Simulation summary

Formula; Space group; System; Theory; Remark; Result
breaking of the Si-N bond by F⁻(aq) in silicon nitride modeled as the cluster SiF3-NHSiH3; -; 1 further explicit water, etchant at 1 mol/L, associative path; ωB97M-V/SMD//B3LYP-D4; "this method missed its lab check; the change with temperature is unreliable; another path, with a much lower barrier, may be taken instead; with so few waters the separated reactants lie too high, so the etchant seems too reactive; ωB97M-V's Si-N barriers are far below those from measured etch rates"; "Gibbs energy barrier at 80 °C (largest rise from the reactants or any minimum reached first) 72.6 kJ/mol; log10 of the Eyring rate per bond in s⁻¹ (80 °C, 1 mol/L of etchant) 2.1"
Mn at the Σ9 (221)[1-10] symmetric tilt grain boundary in fcc Cu; -; 1.3 solute atoms per nm²; GGA-PBEsol; the same calculation in r2SCAN missed its lab check; segregation energy from its most stable site in bulk Cu (negative if bound) (most stable site) -0.04 eV
gas-phase abstraction pathway from GeCl4 + SiCl3 to GeCl3 + SiCl4; -; -; ωB97M-V//ωB97X-D3(BJ); -; "reaction enthalpy at 298 K -83.4 kJ/mol; Gibbs energy of reaction at 100 °C and 1 bar -83.0 kJ/mol; Gibbs energy of reaction at 200 °C and 1 bar -82.9 kJ/mol; Gibbs energy of reaction at 300 °C and 1 bar -82.8 kJ/mol; Gibbs energy of reaction at 400 °C and 1 bar -82.7 kJ/mol"
gaseous CuCp(C2Me2); -; name: (2-butyne)(cyclopentadienyl)copper; ωB97M-V//ωB97X-D3(BJ); not checked against measurements; "vertical ionization energy 7.03 eV; adiabatic ionization energy 6.90 eV"
hexagonal Ru; #194; C adatom on the (0001) surface, unreconstructed vicinal (01-19) surface, close-packed B steps (triangular microfacet) alternating with A steps, mean terrace width 10.5 Å, C adsorbed in an fcc hollow site at the terrace center, bound to 3 terrace Ru atoms, one C per 8.1 Å of step length; GGA-PBEsol; -; "height above the unrelaxed terrace 1.03 Å; shortest C-Ru distance 1.92 Å"
gaseous Hf2(dmap)2(OiPr)6; -; from the crystal with space group P-1, 2 formula units per primitive cell, hypothetical packing copied from the Zr analogue, an ordered model of a disordered crystal; rev-vdW-DF2; -; "dipole moment 4.54 D; mean Hf-O bond length 2.092 Å; mean Hf-N bond length 2.501 Å; mean bridged Hf-Hf distance 3.256 Å"
O substituting for one Ni atom at a depth of 4.0 Å in Ni/Si-terminated NiSi(111); -; b < a < c setting, O relaxes off-site; rev-vdW-DF2; a whole plane shifted sideways, so it may depend on the slab's size; "height of O above the clean surface's top atoms -4.37 Å; displacement of O from the lattice site 1.09 Å; distance from O to the nearest Si 1.77 Å; Bader charge of O -1.70 e; largest displacement of a host atom 0.29 Å"
bare TiN(100); -; "reaction MoCl5 → MoCl4* + Cl* at a full inhibitor layer of bis(dimethylamino)dimethylsilane (bound by SiMe2(NMe2)2 → SiC4H12N* + C2H6N*; 1.1 per nm²), less one molecule per cell,, 1.78 nm² cell, gas at 10 Pa"; transition-state theory on rev-vdW-DF2//r2SCAN+rVV10; "not checked against measurements; with estimated vibrations"; "Arrhenius activation energy of the reaction from the adsorbed state (400 °C) 0.84 eV; log10 of the rate constant of the reaction from the adsorbed state in s⁻¹ (400 °C) 6.9; log10 of the reverse rate constant in s⁻¹ (400 °C) 4.5; log10 of the forward rate per site in s⁻¹, ignoring the reverse reaction (400 °C) 4.1"
atomic F coadsorbed with 14.3 preadsorbed Si atoms per nm² on Mo(110); -; lateral cell area: 1.12 nm²; rev-vdW-DF2; -; shortest bond from adsorbate F to surface Si 1.63 Å
(2,4-dimethylpentadienyl)(ethylcyclopentadienyl)ruthenium adsorbed on β-Si3N4(0001) with 6.0 F and 6.0 NH per nm²; -; molecular adsorption, coverage 0.67 nm⁻²; r2SCAN+rVV10; -; "shortest nonbonded distance from adsorbate H to surface F 2.30 Å; largest change in Ru-C bond length on adsorption 0.056 Å; largest change in C-C bond length on adsorption -0.013 Å"
gas-phase reaction PH2(OEt) → PH3 + MeCHO; -; -; transition-state theory on PBE0-D3(BJ); not checked against measurements; "log10 of the high-pressure rate constant in s⁻¹ (200 °C) -20.9; log10 of the high-pressure rate constant in s⁻¹ (300 °C) -14.9; log10 of the high-pressure rate constant in s⁻¹ (400 °C) -10.7"
the reaction RuCl(CO)* → RuCl* + CO* on Al-terminated RuAl(100) precovered with 5.6 C per nm²; -; 1.07 nm² cell; RPBE//rev-vdW-DF2; "the barrier may be too high, as the path starts above the reactants' lowest state; the surface itself rearranges; the layer rearranges into a higher form than its reference, and a lower one may exist; the barrier may be too low, as DFT didn't follow the whole path"; energy of the transition state less that on the clean surface, both relative to the gas 0.20 eV
one hafnium atom incorporated on the scandium sublattice of Al3Sc at 0.2 Å below the Al/Sc-terminated (111) face; -; -; RPBE on rescaled rev-vdW-DF2 geometries; the same calculation in rev-vdW-DF2 missed its lab check on pure metals; "substitution energy (Hf taken from solid Hf, Sc returned to solid Sc) 0.08 eV; segregation energy (from the like site 4.9 Å deep, negative if this site is favored) -0.03 eV"
aqueous cleavage of the Al-N bond of Al(OH)2(H2O)-NHAl(OH)2(H2O) (a cluster model of AlN) by NH2OH (by its O); -; with 3 extra explicit water molecules and 1 M etchant, route where the new group first attaches to the metal; LC-ωPBE-D3(BJ)/SMD//B3LYP-D4; "this method missed its lab check; the change with temperature is unreliable; the metal has fewer neighbors than in many solids, so may react far more easily than its film; the metal may hold too few waters; ωB97M-V's barriers on metals are below measured ones; forms with a further bridge, which can be much lower, were left out"; log10 of the Eyring rate per bond in s⁻¹ (80 °C, 1 mol/L of etchant) 3.6
gas-phase reaction W(NtBu)2(NMe2)2 + NH3 → W(NtBu)2(NH2)(NMe2) + HNMe2; -; -; ωB97M-V//PBE0-D3(BJ); not checked against measurements; "reaction enthalpy at 298 K 11.1 kJ/mol; Gibbs energy of reaction at 298 K and 1 bar 4 kJ/mol; Gibbs energy of reaction at 500 K and 1 bar -2 kJ/mol; Gibbs energy of reaction at 700 K and 1 bar -9 kJ/mol"
O-covered Al(110) at a coverage of 17.8 O atoms/nm², starting from the clean surface; -; reaction 1/2 O2(g) → O(surface), A = 0.90 nm² per surface cell; r2SCAN+rVV10; "this method missed its lab check; a rebuilt layer, which a real surface needn't reach"; "mean reaction energy (from zero up to this coverage) -5.03 eV; mean reaction energy (from 13.3 per nm² up to this coverage) -5.34 eV"
gaseous NbF4Cl; -; name: chlorotetrafluoroniobium; ωB97M-V//ωB97X-D3(BJ); -; "change in the cation's energy on relaxing from the neutral's geometry -1.76 eV; change in the anion's energy on relaxing from the neutral's geometry -0.69 eV"
gaseous Ru(Me-amd)⁻; -; quintet, anion of: (N,N'-dimethylacetamidinato)ruthenium; ωB97M-V//ωB97X-D3(BJ); the triplet is spin-contaminated, so the true gap may differ much; electronic energy of the triplet relative to the quintet 0.20 eV
aqueous conversion of [ScCl(OH)(H2O)4]⁺ (octahedral, singlet) to [ScCl(OH)(H2O)5]⁺ (pentagonal bipyramidal, singlet); -; atom balance closed with H2O(liq); ωB97M-V/SMD//B3LYP-D4 with 12 explicit outer waters and a learned potential's vibrations; "not checked against measurements; unsure by about 10 kJ/mol"; standard Gibbs energy change at 25 °C 3.0 kJ/mol
Hf_Mo-V_S defect pair in a free-standing 2H-MoS2 monolayer; -; -; r2SCAN+rVV10; not checked against measurements; binding energy (positive if they attract) (between neutral defects) 0.27 eV
Pt; Fm-3m; F migration by the interstitial mechanism, under 1 bar of F2, as if the solution stayed dilute and no compound formed; RPBE + harmonic transition-state theory on rescaled r2SCAN geometries and vibrations; "not checked against measurements; run without spin, though r2SCAN would give the crystal moments"; "log10 of the permeability in atoms/(m s) (100 °C) -25.7; log10 of the permeability in atoms/(m s) (400 °C) -6.0; log10 of the permeability in atoms/(m s) (800 °C) 3.2"
short-circuited MoN(0001)/HfO2(001)/MoN(0001) capacitor with a polar Pca2_1 film and Mo-terminated electrodes; -; 8 cation planes thick, NiAs-type MoN strained to fit the film, abrupt single-domain model, polarization counted from cubic fluorite, at the interface that the polarization points away from; r2SCAN+rVV10; "not checked against measurements; the electrode is strained by up to 5.7%"; "distance from the film's outermost cations to the electrode's first plane 2.72 Å; buckling of the electrode's first plane 0.26 Å; Bader charge of the nearer half of the electrode 3.61 e/nm²; mean Bader charge of the film's outermost O -1.25 e; greatest height of the film's O beyond its outermost cations 1.75 Å"
a shorted capacitor of polar (Pca21) Hf0.5Zr0.5O2 (001) between Mo-ended MoN(0001) electrodes; -; 8 cation planes thick, ordered alloy, NiAs-type MoN strained to fit the film, abrupt single-domain model, polarization counted from cubic fluorite; TASK on r2SCAN+rVV10 geometries; "the same calculation in HSE06 missed its lab check; the electrode is strained by up to 8.1%"; "electron barrier (interface that the polarization points away from) 1.66 eV; electron barrier (interface that the polarization points toward) 2.47 eV; hole barrier (interface that the polarization points away from) 3.69 eV; hole barrier (interface that the polarization points toward) 2.88 eV"
reaction Ir(MeCp)(chd)(g) + 12 NH3(g) → Ir(s) + 12 HCN(g) + 39/2 H2(g); -; chd: 1,3-cyclohexadiene; optB88-vdW//rev-vdW-DF2; this method missed its lab check, putting depositions too far uphill; "electronic reaction energy 23.58 eV; reaction free energy with each gas at 1 bar (200 °C) 7.11 eV; reaction free energy with each gas at 1 bar (300 °C) 4.62 eV; reaction free energy with each gas at 1 bar (400 °C) 2.08 eV"
SiO2-capped Si0.75Ge0.25(001) pseudomorphically strained to silicon; -; "O atom (bonded to 2 Si at 1.57 to 1.74 Å with an angle of 152°; 3.2 Å from the defect's centre; 2.2 Å into the amorphous SiO2 from the interface) at interstitial H (charge -1; 4.3 Å into the amorphous SiO2 from the interface) in a stack"; r2SCAN ΔSCF on HSE06 geometries; "atoms' shifts narrowly missed their lab check; one small model of the interface; the alloy is an ordered stand-in"; core-level O 1s binding-energy shift (relative to the same atom without the defect) -2.20 eV
the gas-phase dissociation Sr(allyl)⁻ → Sr + allyl⁻; -; -; ωB97M-V//ωB97X-D3(BJ); not checked against measurements; dissociation energy at 0 K 1.81 eV
NF3 adsorbed on the hydroxylated (10-10) surface of wurtzite ZnO carrying 3.0 terminal OH, 3.0 bridging OH and 3.0 H2O per nm²; -; molecular adsorption, coverage 0.75 nm⁻²; HSE06-D3//r2SCAN+rVV10; "not checked against measurements; at best metastable, as a reacted form is lower in r2SCAN+rVV10"; adsorption energy (negative if bound) -0.15 eV
gas-phase ion-pair formation e⁻ + SiH(OMe) → SiH⁻ + OCH3⁺ (rearranged) + e⁻; -; -; PBE0-D3(BJ)//ωB97X-D3(BJ); not checked against measurements; thermochemical threshold energy at 0 K 10.43 eV
aqueous-phase attack of the OH⁻ ion that cleaves the Si–N bond of Si(NH2)2(OH)-NH2 (a cluster representing silicon nitride); -; 1 M etchant, 3 more waters treated explicitly, associative channel; LC-ωPBE-D3(BJ)/SMD//B3LYP-D4; "this method missed its lab check; ωB97M-V's Si-N barriers are far below those from measured etch rates"; "Gibbs energy barrier at 25 °C (largest rise from the reactants or any minimum reached first) 71.2 kJ/mol; log10 of the Eyring rate per bond in s⁻¹ (25 °C, 1 mol/L of etchant) 0.3"
Na interstitial in a-ZnSnO3; -; in the +1 charge state, mean over the most stable site of each cell; r2SCAN meta-GGA; a learned potential made the glass; "Bader charge of Na 0.87 e; net spin moment 0 μB"
cubic BAs; -; point defect Se_{As}, charge +1, defect conc. 1E20 cm-3, w/o free-carrier scattering; r2SCAN + T-matrix and Boltzmann transport; this method missed its lab check on dopants that give free carriers; "mean phonon-defect scattering rate from the force-constant change alone (1.5 THz) 0.0077 ns⁻¹; mean phonon-defect scattering rate from the force-constant change alone (2 THz) 0.024 ns⁻¹; mean phonon-defect scattering rate from the force-constant change alone (3 THz) 0.12 ns⁻¹; mean phonon-defect scattering rate from the force-constant change alone (4 THz) 0.52 ns⁻¹; mean phonon-defect scattering rate from the force-constant change alone (6 THz) 2.2 ns⁻¹; mean phonon-defect scattering rate from the force-constant change alone (8 THz) 7.8 ns⁻¹"
formation of SiCl2* and dmap* from SiCl2OCH(CH2N(CH3)2)(CH3)* on the Ni-terminated (100) facet of δ-Ni2Si (indexed with b < a < c); -; dmap: 1-dimethylamino-2-propoxide; RPBE//rev-vdW-DF2; the barrier may be too low, as DFT didn't follow the whole path; activation barrier from the adsorbed reactant 1.25 eV